First-principles data

Formula, Symmetry, Case, Method, ΔE vs. the undeformed cell [meV per atom], avg. in-plane stress (+ = tension) [GPa]
Ti4HfCN4, #160, "under biaxial strain of -2.25% in the (0001) plane, other dimensions fixed", GFN1-xTB (tight binding), 17.28, -14.27